Computed values

DFT-r2SCAN run on Co3Be2Si [P-3m1], (10-11) surface, no spin finished: γ_surf = 3.31 J/m²
DFT-r2SCAN run on CuHgPS4 [Pna21], (110) surface finished: γ_surf = 0.17 J/m²
r2SCAN+rVV10 run on monoclinic Ba2SiTe4 [P21/m, #11], (011)-oriented surface finished: γ_surf = 0.32 J/m²
r2SCAN+rVV10 run on LaThC2 [R-3m], (11-23) surface finished: γ_surf = 0.72 J/m²
DFT-r2SCAN run on monoclinic thallium(I) tungstate (Tl2WO4) [C2, #5], (001)-oriented surface (remark: may be polar) finished: γ_surf = 0.34 J/m²
DFT-r2SCAN run on spinel magnesium scandium selenide [Fd-3m, #227], (310)-oriented surface finished: γ_surf = 0.65 J/m²
r2SCAN+rVV10 run on cubic Cu3AsS4 [P-43m, #215], (321)-oriented surface finished: γ_surf = 0.10 J/m²
DFT-r2SCAN run on cubic SnHfBa2O6 [Fm-3m, #225], (211)-oriented surface finished: γ_surf = 1.52 J/m²
DFT-r2SCAN run on monoclinic AuCa2As [P21/m, #11], (100)-oriented surface finished: γ_surf = 0.60 J/m²
DFT-r2SCAN run on rhombohedral VTiO3 [R-3, #148], (0001)-oriented surface finished: γ_surf = 1.55 J/m²
DFT-r2SCAN run on trigonal AlBiTeO6 [P312, #149], (0001)-oriented surface (remark: may be polar) finished: γ_surf = 2.36 J/m²
DFT-r2SCAN run on monoclinic ordered Sn0.1Si0.9 [Cc, #9], (130)-oriented surface (remark: may be polar) finished: γ_surf = 1.46 J/m²
DFT-r2SCAN run on orthorhombic AlYS3 [Pnma, #62], (110)-oriented surface finished: γ_surf = 0.75 J/m²
DFT-r2SCAN run on tetragonal Co2VNbSi2 [P-4m2, #115], (201)-oriented surface, non-spin-polarized (remark: may be polar) finished: γ_surf = 2.77 J/m²
DFT-r2SCAN run on orthorhombic ordered Ta1.5Nb0.5Ni [Fmm2, #42], (131)-oriented surface, non-spin-polarized finished: γ_surf = 2.68 J/m²
DFT-r2SCAN run on Lu2O2S [P63/mmc], (0001) surface finished: γ_surf = 1.08 J/m²
r2SCAN+rVV10 run on orthorhombic Bi4O4Se3 [Amm2, #38], (013)-oriented surface finished: γ_surf = 0.66 J/m²
r2SCAN+rVV10 run on trigonal ZrY2C2 [P-3m1, #164], (0001)-oriented surface finished: γ_surf = 0.99 J/m²
DFT-r2SCAN run on tetragonal Zn4Ni8Ca [I4/mmm, #139], (101)-oriented surface, non-spin-polarized finished: γ_surf = 1.68 J/m²
DFT-r2SCAN run on monoclinic ZnSr2O3 [C2/c, #15], (010)-oriented surface finished: γ_surf = 0.92 J/m²
DFT-r2SCAN run on orthorhombic RuSm2Si [Amm2, #38], (001)-oriented surface finished: γ_surf = 0.88 J/m²
r2SCAN+rVV10 run on monoclinic SnLa3CsTe3 [P21/m, #11], (001)-oriented surface finished: γ_surf = 0.43 J/m²
DFT-r2SCAN run on tetragonal Al3Fe5MnW2Ti [I-4m2, #119], (101)-oriented surface, non-spin-polarized (remark: may be polar) finished: γ_surf = 3.54 J/m²
r2SCAN+rVV10 run on triclinic Ca2LiIBr2ClF [P-1, #2], (001)-oriented surface finished: γ_surf = 0.07 J/m²